AlV2O4 [I41/amd], O 1s core-level photoemission by r2SCAN+U → binding energy with respect to EF 530.62 eV
Ta4AlC2 [Cmcm], C 1s core level by HSE06 hybrid DFT → binding energy with respect to EF 282.71 eV
C49 HfGe2, Ge 3d core-level photoemission, reference: germanium, in space group 227 by r2SCAN meta-GGA → binding energy with respect to EF 29.14 eV, ΔBE -0.22 eV, initial-state CLS 0.10 eV, final-state part of the XPS binding energy shift -0.32 eV
Ba4NiRh2Zn [P-6m2], Zn 2p core level, reference: zinc, in space group 194 by r2SCAN meta-GGA → binding energy with respect to EF 1021.23 eV, ΔBE -0.57 eV, initial-state CLS -0.48 eV, final-state part of the XPS binding energy shift -0.09 eV
Cr3Ir [Pm-3n], Cr 2p core level, reference: chromium, in space group 229 by r2SCAN meta-GGA → binding energy with respect to EF 573.42 eV, ΔBE -0.84 eV, initial-state CLS -0.72 eV, final-state part of the XPS binding energy shift -0.11 eV
rutile MoO2, O 1s core-level photoemission, reference: IrO2, in space group 136 by r2SCAN meta-GGA → binding energy with respect to EF 529.84 eV, ΔBE -0.16 eV, initial-state CLS -0.49 eV, final-state part of the XPS binding energy shift 0.33 eV
filled skutterudite PrRu4Sb12, Sb 3d5/2 core-level photoemission by HSE06 hybrid DFT → binding energy with respect to EF 524.58 eV
WMo [Fd-3m], Mo 3d core-level photoemission, reference: molybdenum, in space group 229 by r2SCAN meta-GGA → binding energy with respect to EF 227.90 eV, ΔBE 0.00 eV, initial-state CLS 0.04 eV, final-state part of the XPS binding energy shift -0.03 eV
hcp Fe, Fe 2p core-level photoemission, reference: LaFePO, in space group 129 by r2SCAN meta-GGA → binding energy with respect to EF 707.12 eV, ΔBE 0.32 eV, initial-state CLS 0.21 eV, final-state part of the XPS binding energy shift 0.11 eV
Ruddlesden-Popper Sr2IrO4, O 1s core-level photoemission, reference: IrO2, in space group 136 by r2SCAN meta-GGA → binding energy with respect to EF 529.07 eV, ΔBE -0.93 eV, initial-state CLS -1.43 eV, final-state part of the XPS binding energy shift 0.50 eV
NiP [Cmc21], P 2p core-level photoemission, reference: CoP, in space group 62 by r2SCAN meta-GGA → binding energy with respect to EF 129.18 eV, ΔBE -0.32 eV, initial-state CLS -0.20 eV, final-state part of the XPS binding energy shift -0.11 eV
Hg4TeSe2S [I-42m], Se 3d core-level photoemission, reference: 2H-NbSe2, in space group 194 by r2SCAN meta-GGA → binding energy with respect to EF 53.37 eV, ΔBE 0.27 eV, initial-state CLS 0.31 eV, final-state part of the XPS binding energy shift -0.04 eV
Nb3V3Rh2 [R32], V 2p core-level photoemission, reference: vanadium, in space group 229 by r2SCAN meta-GGA → binding energy with respect to EF 512.74 eV, ΔBE 0.64 eV, initial-state CLS 0.66 eV, final-state part of the XPS binding energy shift -0.02 eV
FeAl6 [Cmcm], Fe 2p core-level photoemission, reference: LaFePO, in space group 129 by r2SCAN meta-GGA → binding energy with respect to EF 707.06 eV, ΔBE 0.26 eV, initial-state CLS 0.18 eV, final-state part of the XPS binding energy shift 0.08 eV
BaNi2P2 [I4/mmm], Ba 3d core level, reference: barium, in space group 229 by r2SCAN meta-GGA → binding energy with respect to EF 779.77 eV, ΔBE -0.73 eV, initial-state CLS -1.20 eV, final-state part of the XPS binding energy shift 0.47 eV
Y2C3 [I-43d], C 1s core level, reference: graphite, in space group 194 by r2SCAN meta-GGA → binding energy with respect to EF 282.69 eV, ΔBE -1.71 eV, initial-state CLS -0.37 eV, final-state part of the XPS binding energy shift -1.34 eV
Ti5Te4 [I4/m], Te 3d core-level photoemission, reference: NiTe2, in space group 164 by r2SCAN meta-GGA → binding energy with respect to EF 572.91 eV, ΔBE 0.29 eV, initial-state CLS -0.35 eV, final-state part of the XPS binding energy shift 0.65 eV
Ca4Ir6O19 [I23], Ir 4f core-level photoemission, reference: iridium, in space group 225 by r2SCAN meta-GGA → binding energy with respect to EF 61.59 eV, ΔBE 0.79 eV, initial-state CLS 0.95 eV, final-state part of the XPS binding energy shift -0.16 eV
tetragonal YSi2, Si 2p core-level photoemission, reference: silicon, in space group 227 by r2SCAN meta-GGA → binding energy with respect to EF 99.06 eV, ΔBE 0.27 eV, initial-state CLS 0.82 eV, final-state part of the XPS binding energy shift -0.55 eV
Zr2Te [Pnma], Te 3d core-level photoemission, reference: NiTe2, in space group 164 by r2SCAN meta-GGA → binding energy with respect to EF 573.73 eV, ΔBE 1.11 eV, initial-state CLS 0.48 eV, final-state part of the XPS binding energy shift 0.63 eV
C54 TiSi2, Ti 2p3/2 core-level photoemission by HSE06 hybrid DFT → binding energy with respect to EF 453.42 eV
SrIn3 [P63/mmc], In 3d5/2 core-level photoemission by HSE06 hybrid DFT → binding energy with respect to EF 441.13 eV
TiP-type ZrP, Zr 3d core-level photoemission, reference: zirconium, in space group 194 by r2SCAN meta-GGA → binding energy with respect to EF 179.55 eV, ΔBE 0.75 eV, initial-state CLS 0.65 eV, final-state part of the XPS binding energy shift 0.11 eV
rock-salt YP [Fm-3m], P 2p core-level photoemission, reference: CoP, in space group 62 by r2SCAN meta-GGA → binding energy with respect to EF 126.82 eV, ΔBE -2.68 eV, initial-state CLS -2.91 eV, final-state part of the XPS binding energy shift 0.23 eV